DFT results

PBEsol ΔSCF on r2SCAN+rVV10 geometries predicts that an O atom (bonded to H and C, and to Si of the surface; donating an H bond to N) of intact adsorbed EtOH on amorphous Si3N4 terminated with 4.3 F and 4.3 NH per nm² (adsorbed at an areal density of 0.86/nm²) (remark: not checked against measurements; one small patch, and a learned potential made the glass; the surface is metastable, as it has a lower form) has a core-level O 1s binding-energy shift (relative to O bonded to H and C in gaseous EtOH) of -0.13 eV.
HSE06 ΔSCF on r2SCAN+rVV10 geometries gives a surface O atom (bonded to H and 3 La; 0.5 Å above the adsorbate-free surface's top heavy atom) beside reacted HF (split into F (on La) and H (on O)) on bare hexagonal La2O3(0001) (coverage 0.83 per nm²) (remark: its lab check passed, but had no case like this; the substrate's O line converged slowly; other products may be lower; a little less sure, as it converged slowly) a core-level O 1s binding-energy shift (relative to the substrate's own line) of 2.79 eV.
HSE06 ΔSCF on r2SCAN geometries predicts that an O atom (of a hydroxyl; neighbours Ga at 1.92 Å (which has 5 O), In at 2.21 Å (6 O); H at 0.968 Å; 0.97 Å from the defect) at interstitial H (charge -1; as a hydroxyl; nearest metals Ga at 2.4 Å, In at 2.8 Å, Zn at 2.9 Å, Zn at 3.0 Å and Ga at 3.6 Å) in In-Ga-Zn oxide (amorphous, 3:2:1 metal atomic ratio) (remark: a learned potential made the glass; it may ionize in a larger cell; metals trap two of the electrons, and in HSE06 such forms are almost never as stable as charge +1; includes a lasting rearrangement of the glass; without the cell's charged background, about 0.2 eV higher per unit of positive charge) has a core-level O 1s binding-energy shift (relative to its element's mean in the defect-free film) of 1.63 eV.
r2SCAN ΔSCF predicts that an O atom (neighbours Zn at 1.99 Å (which has 4 O), In at 2.12 Å (4 O), In at 2.19 Å (6 O), In at 2.29 Å (5 O); 2.43 Å from the defect) at an O vacancy holding one H (charge +1; as H on metal; the missing O was bonded to 4 In; nearest metals In at 2.1 Å, In at 2.2 Å, In at 2.4 Å, In at 2.7 Å and Zn at 3.0 Å) in In-Ga-Zn oxide (amorphous, 2:1:3 metal atomic ratio) (remark: not checked against measurements; a learned potential made the glass; without the cell's charged background, about 0.2 eV higher per unit of positive charge) has a core-level O 1s binding-energy shift (relative to its element's mean in the defect-free film) of 0.38 eV.